Compound & Space group & System & Functional & Remark & Result \\
\hline
Au1 Cu1 Ni2 Sn4 & P-31m & - & DFT (LDA) & doubtful: it includes the strain energy of another functional's geometry & energy relative to the P-3m1 ordering 8.924 meV/atom \\
Mn1 Pb1 Sn1 & Ima2 & - & PET-OMat-S (machine-learned potential) & without LO-TO splitting & highest Γ-point phonon frequency 191 cm-1 \\
Br6 Pd1 Sr1 & R-3 & uniaxial [1-100] strain of +1% & DFT-PBEsol & - & mean atomic volume 29 A^3/atom \\
N1 Ti6 Y2 & P-3m1 & - & DFT (LDA) & - & N(E) within ~0.2 eV of E$_F$ 1.260 states/eV per atom \\
Mo2 Se2 Te4 V1 & P3m1 & +2% biaxial strain parallel to (0001), zero out-of-plane strain & vdW-DF2 & - & magnetization M 0.1 μB/atom \\
C$_{10}$H$_2$Cl$_2$O$_2$S$_2$ & P2$_1$/c & - & HSE06+D3(BJ) & - & computed energy band gap 1.5 eV \\
Al3 As4 Ga4 P3 & Imm2 & - & SevenNet-0 (machine-learned potential) & - & bulk modulus K 71 GPa \\
O4 Se1 Te1 & Ima2 & - & hybrid DFT (HSE06) & - & computed min. direct gap 4.261 eV \\
HgO & F-43m & - & MS-PBEl & - & total energy with respect to the NaCl-type structure -49.86 meV/atom \\
V5Pd & P4/mmm & +0.8% biaxial strain in the (001) plane & DFT (r2SCAN) & - & length of lattice vector a 3.025 Å; cell parameter along the c axis 8.956 Å; crystal density 7.316 g/cm³; average nearest-neighbour interatomic distance 2.571 Å; shortest V–neighbor distance in the first coordination shell 2.532 Å; first-shell V bond distance (max.) 3.025 Å \\
TiTa3C4 & C2/m & - & DFT-PBEsol & - & E$_{form}$ -0.8 eV atom⁻¹ \\
Pb2SiC & R3m & at 1.5 GPa & PET-MAD-S 1.6 (machine-learned potential) & doubtful: it relaxed to a cell whose proportions differ from the given one's by over 8% & mean atomic volume 22 A^3/atom \\
Bi2 Ga7 P2 Sb3 & R3m & - & PET-OMat-S (machine-learned potential) & without LO-TO splitting & highest Γ-point phonon frequency 329 cm-1 \\
carbon dioxide phase III & - & - & HSE06+D3 & - & computed energy band gap 8.3 eV \\
O4 Ru1 W1 & Cmmm & - & DFT (r2SCAN) & - & E$_{form}$ -1.7 eV atom⁻¹ \\
Ba2 Cl2 P1 Tl1 & P-6m2 & +3% isotropic strain within the (0001) plane & HSE06@PBE & - & computed min. direct gap 1.096 eV \\